Calculated properties

With transition-state theory on RPBE//r2SCAN+rVV10, we obtain for the reaction O-SiHCl2* + H2O → O-SiCl2(OH)* + H2 (co-reactant's ligand exchange; following O-H* + SiHCl3 → O-SiHCl2* + HCl; the grafted Si is bonded to one O of the surface) on α-cristobalite SiO2(101) slab with 4.9 single Si–OH groups per square nanometer of surface (1.63 nm² cell) (remark: r2SCAN+rVV10 missed its lab check on barriers) a log10 of the rate constant of crossing the barrier in s⁻¹ (from the adsorbed state, 300 °C) of -2.3 and a log10 of the rate constant of crossing the barrier in s⁻¹ (from the adsorbed state, 400 °C) of -0.4.